Simulation summary

gas-phase reaction SiH2ClNH2 + NH3 → SiH2(NH2)2 + HCl
functional: transition-state theory with Eckart tunneling on PW6B95-D3(BJ)//ωB97X-D3(BJ)
remark: the same calculation in ωB97M-V missed its lab check on rates
log10 of the high-pressure-limit rate constant (cm³ molecule⁻¹ s⁻¹) at 100 °C: -19.4
log10 of the high-pressure-limit rate constant (cm³ molecule⁻¹ s⁻¹) at 200 °C: -18.1
log10 of the high-pressure-limit rate constant (cm³ molecule⁻¹ s⁻¹) at 300 °C: -17.3
log10 of the high-pressure-limit rate constant (cm³ molecule⁻¹ s⁻¹) at 400 °C: -16.7

the gas-phase ligand exchange SiH2ClCH3 + Al(CH3)3 → SiH2(CH3)2 + Al(CH3)2Cl
functional: transition-state theory with Eckart tunneling on PW6B95-D3(BJ)//ωB97X-D3(BJ)
remark: not checked against measurements
log10 of the high-pressure-limit rate constant (cm³ molecule⁻¹ s⁻¹) at 100 °C: -25.2
log10 of the high-pressure-limit rate constant (cm³ molecule⁻¹ s⁻¹) at 200 °C: -23.0
log10 of the high-pressure-limit rate constant (cm³ molecule⁻¹ s⁻¹) at 300 °C: -21.6
log10 of the high-pressure-limit rate constant (cm³ molecule⁻¹ s⁻¹) at 400 °C: -20.6

the gas-phase reaction Al(CH3)3 + HOSiH2OSiH2OH → Al(OSiH2OSiH2OH)(CH3)2 + CH4, path: direct proton transfer from the second OH; second reactant: a molecular model of a pair of neighbouring silanols; surface modeled: silica
functional: transition-state theory with Eckart tunneling on r²SCAN-D4//ωB97X-D3(BJ)
remark: not checked against measurements; overstated, as the saddle lies below the reactants
log10 of the high-pressure-limit rate constant (cm³ molecule⁻¹ s⁻¹) at 100 °C: -9.8
log10 of the high-pressure-limit rate constant (cm³ molecule⁻¹ s⁻¹) at 200 °C: -10.9
log10 of the high-pressure-limit rate constant (cm³ molecule⁻¹ s⁻¹) at 300 °C: -11.6
log10 of the high-pressure-limit rate constant (cm³ molecule⁻¹ s⁻¹) at 400 °C: -12.2

homogeneous gas reaction in which VCl4 and SiH(CH3)3 swap ligands to yield VHCl3 and SiCl(CH3)3
functional: transition-state theory with Eckart tunneling on r²SCAN-D4//ωB97X-D3(BJ)
remark: not checked against measurements
log10 of the high-pressure-limit rate constant (cm³ molecule⁻¹ s⁻¹) at 100 °C: -25.4
log10 of the high-pressure-limit rate constant (cm³ molecule⁻¹ s⁻¹) at 200 °C: -23.1
log10 of the high-pressure-limit rate constant (cm³ molecule⁻¹ s⁻¹) at 300 °C: -21.5
log10 of the high-pressure-limit rate constant (cm³ molecule⁻¹ s⁻¹) at 400 °C: -20.4